Computed values

a free-standing (101) film of 8 cation layers cut from polar orthorhombic (Pca21) ZrO2, polar axis c, in-plane lattice relaxed, with areas as cut, bare, faces named by its polarization as cut by one-shot HSE06 on r²SCAN+rVV10 orbitals and geometries (remark: not checked against measurements; the film left that phase as it relaxed, and what it became depends on the search) -> surface excess energy per unit area relative to the parent crystal, averaged over both sides 1.684 J/m^2, excess energy over the monoclinic bulk crystal (space group P21/c) 549.5 meV per cation
a free-standing (111) film of 4 cation layers cut from polar orthorhombic (Pca21) HfO2, polar axis c, bare by HSE06 on r²SCAN+rVV10 geometries (remark: not checked against measurements; includes the effect of the field from its faces' net charge) -> surface excess energy per unit area relative to the parent crystal, averaged over both sides 1.319 J/m^2, excess energy over the monoclinic bulk crystal (space group P21/c) 534.8 meV per cation
freestanding Hf0.5Zr0.5O2 membrane with (101) faces and 12 cation layers, derived from the polar oIII polymorph (Pca2_1), polar axis c, Hf and Zr in alternate planes, bare by LDA on r²SCAN+rVV10 geometries (remark: not checked against measurements; includes the effect of the field from its faces' net charge; it may have no barrier to the lower form; only metastable) -> surface excess energy per unit area relative to the parent crystal, averaged over both sides 2.179 J/m^2, excess energy over the monoclinic bulk crystal (space group P21/c) 460.4 meV per cation